Computed values

amorphous phase of In-Ga-Zn-O with 1:4:1 cation stoichiometry, Ga atom (bonded to 4 O; 3.04 Å from the defect) at interstitial H (charge -1; as a hydroxyl; nearest metals Ga at 2.4 Å, Ga at 2.5 Å, Ga at 2.6 Å, Ga at 3.0 Å and In at 3.1 Å)
functional: HSE06 on r2SCAN geometries
remark: such values missed their lab check; a learned potential made the glass; metals trap two of the electrons, and in HSE06 such forms are almost never as stable as charge +1
⁷¹Ga C_Q: -33.0 MHz

reaction SiI* → I* + Si* on Si/Ti-terminated Ti5Si3(0001)
functional: harmonic transition-state theory on r2SCAN+rVV10//rev-vdW-DF2
remark: the same calculation in rev-vdW-DF2 missed its lab check on barriers; run without spin, with rev-vdW-DF2's change with spin added; the program warned about an electronic state; the saddle is mainly another motion than the bond's breaking
decadic logarithm of the forward rate coefficient in s⁻¹ at 200 °C: 5.9
decadic logarithm of the forward rate coefficient in s⁻¹ at 300 °C: 7.0
decadic logarithm of the forward rate coefficient in s⁻¹ at 400 °C: 7.8
log10 of the reverse rate coefficient in s⁻¹ per surface site at 300 °C, for unit coverages of the reacting species: -5.6

reaction Zr(cyclo[CCHCHCHCH])* → Zr* + cyclo[CCHCHCHCH]* on Al-terminated D023-ZrAl3(110)
functional: harmonic transition-state theory on RPBE//rev-vdW-DF2
decadic logarithm of the forward rate coefficient in s⁻¹ at 200 °C: -11.0
decadic logarithm of the forward rate coefficient in s⁻¹ at 300 °C: -6.7
decadic logarithm of the forward rate coefficient in s⁻¹ at 400 °C: -3.8
log10 of the reverse rate coefficient in s⁻¹ per surface site at 300 °C, for unit coverages of the reacting species: 6.1

GaN, niobium substituting for gallium, charge 0, spin 1, about C3v symmetry, nucleus: Nb with 4 N at 2.06 to 2.16 Å, part of the defect and with the most spin
functional: HSE06
remark: not checked against measurements
nuclear quadrupole coupling constant for niobium-93: -12.7 MHz
nuclear quadrupole coupling asymmetry η: 0.00

N2H4(a) → NH2NH(a) + H(a) on the Ir(211) surface with a preadsorbed fluorine density of 12.8 atoms/nm², 1.09 nm² surface supercell
functional: harmonic transition-state theory on optB88-vdW//rev-vdW-DF2
remark: the same calculation in rev-vdW-DF2 missed its lab check on clean surfaces' barriers; the layer rearranges into a higher form than its reference, and a lower one may exist
decadic logarithm of the forward rate coefficient in s⁻¹ at 200 °C: -3.8
decadic logarithm of the forward rate coefficient in s⁻¹ at 300 °C: -0.8
decadic logarithm of the forward rate coefficient in s⁻¹ at 400 °C: 1.3

corundum (Al2O3), complex of calcium substituting for aluminum and chlorine substituting for oxygen, charge +2, spin 1, about C1 symmetry, nucleus: Al with 6 O at 1.78 to 2.24 Å, 2.24 Å from the atom with the most spin
functional: PBEsol on HSE06 geometries
remark: the isotropic part lacks core polarization
²⁷Al isotropic hyperfine coupling constant: -6.56 MHz
axial part b of the aluminum-27 hyperfine interaction (A∥ = A_iso + 2b): 0.04 MHz

bare β-Ga2O3(010), Cl atom (bonded to O of the surface) of reacted Cl2 (split into Cl (on O) and Cl (on Ga)), coverage 0.73 per nm²
functional: r2SCAN on r2SCAN+rVV10 geometries
remark: the surface is metastable, as it has a lower form; other products may be lower
ground-state Bader charge of Cl: 0.19 e

TaSi2 (space group #180), cleavage along the (0001) plane, C40 structure, cut between atomic planes 2.19 Å apart, with Ta and Si outermost on both sides
functional: r2SCAN+rVV10 on r2SCAN geometries
remark: not checked against measurements
work of cleavage into two relaxed (1×1) surfaces: 5.55 J/m2
unrelaxed work of separation (both surfaces combined): 5.82 J/m2
maximum traction under rigid separation (estimated at the r2SCAN peak-traction opening): 40.5 GPa

amorphous In-Zn oxide (In:Zn = 2:1), In atom (neighbours O at 2.09, 2.14, 2.15, 2.25 and 2.33 Å; nearest metal Zn at 3.09 Å; 2.21 Å from the defect) at an O vacancy with one H 3.1 Å away (charge 0; as H on metal; the missing O was bonded to 3 In and 1 Zn; the metals nearest to the vacant site are In at 1.8 Å, In at 2.2 Å, In at 2.2 Å, In at 3.4 Å and In at 3.5 Å)
functional: r2SCAN
remark: a learned potential made the glass; the structure isn't a minimum in HSE06; this form is never the stable one in HSE06
s contribution to the local spin moment in the PAW sphere: 0.006 electrons
np↑ − np↓ within the atomic PAW sphere: 0.005 electrons
net spin of d character in the atom's projector augmented-wave sphere: 0.005 electrons

Ge–Si bond oxidation by peracetic acid (PAA) in water for the Ge(OSiH3)3-SiH3 cluster model of SiGe beneath its native oxide, 3 further explicit waters, etchant at 1 mol/L, an alternative to the lowest path found, multistep oxidation
functional: ωB97M-V/SMD//B3LYP-D4
remark: this method missed its lab check; ωB97M-V's barriers for Ge and SiGe are far above those from measured etch rates
ΔG‡ at 25 °C (maximum rise in G from the reactants or any prior minimum): 73.4 kJ/mol

silicon (100) surface in the 2×1 reconstruction with one bromine atom bonded to each dimer atom, surface Si atom (bonded to 3 Si, and to O of the adsorbate; 2.1 Å below the adsorbate-free surface's top heavy atom) beside reacted MoO2Cl2 (turned into BrCl2MoO2 (with Br from the slab, on Si)), coverage 0.85 per nm²
functional: r2SCAN ΔSCF on r2SCAN+rVV10 geometries
remark: its lab check passed, but had no case like this; other products may be lower
Si 2p3/2 binding energy (referenced to the vacuum level of the adsorbate-free surface, calibrated to one measured line): 105.48 eV
Si 2p3/2 relative binding energy (substrate line set to zero): 0.79 eV
initial-state term of ΔEB(Si 2p3/2) relative to the substrate line: 0.55 eV
Si 2p3/2 core-level shift from the substrate line (final-state part only): 0.24 eV

HfZrO4 (space group #7), complex of tantalum substituting for hafnium and yttrium substituting for hafnium, polar orthorhombic phase, Hf and Zr in alternate (001) planes, charge +1, spin 1/2, about C1 symmetry, nucleus: Hf with 7 O at 2.09 to 2.28 Å, 2.12 Å from the atom with the most spin
functional: DD-PBE0 on HSE06 geometries
remark: a lower, rearranged state exists
spin density integrated over the atom's Voronoi cell: -0.008 electrons